Calculated properties

BaLa2In2O7 (P42/mnm), K on Ba's site | r2SCAN with HSE06 band edges (remark: further charges may be stable) | transition level above valence band (0/-1) 0.60 eV | transition level below conduction band (0/-1) 3.48 eV
(10-10)-oriented InMgHo surface (P-62m, no. 189), outermost layer InMgHo, subsurface Mg | r2SCAN | work function 3.64 eV
YbPo (Fm-3m), (100) surface, ending in YbPo over YbPo | r2SCAN+rVV10 | outer atoms move out from slab middle (Po) 0.14 Å | outer atoms move out from slab middle (Yb) -0.14 Å
(001)-oriented ZnBeGe₂As₄ surface (I-4, no. 82), outermost layer a half layer of As, subsurface BeGe, from the bulk band edges | HSE06 | ionization potential 5.46 eV
(101)-oriented BaP₄Te₂ surface (Pnma, no. 62), outermost layer a half layer of Te, subsurface Ba, from the bulk band edges | HSE06 | electron affinity 3.02 eV
(111)-oriented AuCsCl₄ surface (C2/c, no. 15), outermost layer Cl, subsurface Cl, Cl, Cl and Cs, from the bulk band edges | r2SCAN+rVV10 | electron affinity 5.43 eV
Gd₀.₅Y₁.₅BiO₂ (I4/mmm, no. 139), random solid solution | r2SCAN | mean nearest neighbour distances (Gd–O) 2.26 Å | mean nearest neighbour distances (Y–O) 2.23 Å
(110)-oriented GaCuRhCa₂ surface (Imm2, no. 44), outermost layer a half layer of Ga, subsurface Ca | r2SCAN | surface energy 1.07 J/m²
Mg₃Cs₄H₁₀ (Cmce, no. 64), Fe dopant on a Mg site, 4a site (0, 0, 0), in equilibrium with the host's decomposition products | r2SCAN with HSE06 band edges (remark: further charges may be stable) | formation energy with Fermi level at valence band top (charge +1) -1.70 eV | formation energy with Fermi level at valence band top (charge 0) 0.54 eV | formation energy with Fermi level at valence band top (charge -1) 4.94 eV
zinc-blende GaAs (F-43m), Sn on Ga's site | HSE06 (remark: further charges may be stable) | transition level below conduction band (+1/0) 0.00 eV [observed: GaAs (F-43m): defect level below the conduction band = 0.0058 eV (for Sn, donor)]
Y₂SrSi₃O₁₀ (P-1, no. 2), Al dopant on a Si site, Wyckoff position 2i (0.17, 0.86, 0.33), at the chemical potential limit that most favours the defect | r2SCAN with HSE06 band edges (remark: further charges may be stable) | formation energy with Fermi level in mid gap -0.18 eV
α-quartz SiO₂, O-vacancy-assisted migration of O-site C, neutral, unpaired electrons: 2 | r2SCAN (remark: The r2SCAN search in the smaller supercell gave a path whose top lies 0.2 eV above this path's highest saddle in that same cell; this method missed its lab check) | migration barrier (in all three dimensions) 4.34 eV